Formula & Theory & Remark & Result \\
\hline
Fm-3m DyH2(111) on Pa-3 ZnSe2(100) & r2SCAN+rVV10 & this method failed a lab check: work of separation & work of separation W_sep 2.70 J/m2 \\
cubic InAs(100)/tetragonal RbN3(001) & r2SCAN+rVV10 with HSE06 band edges & - & band offset VBM(film) − VBM(substrate) 1.55 eV; band offset CBM(film) − CBM(substrate) -3.72 eV \\
AgZn/SiGe(110) Schottky junction & DFT (r2SCAN) & - & interface energy E_int 0.83 J/m2 \\
tetragonal AlGaAs2(112) [zincblende (110)]/tetragonal ZnSiAs2(110), fit 3 & hybrid DFT (HSE06) & not checked against measurements & band offset VBM(film) − VBM(substrate) -0.09 eV; band offset CBM(film) − CBM(substrate) -0.02 eV \\